Computed values

With PBEsol, we obtain for SnGeSi₂O₈ [P1] (remark: doubtful: the cell and its end members may not have kept one structure) an energy of mixing from GeSiO4 and SnSiO4 in the P21 structure of 10.30 meV/atom.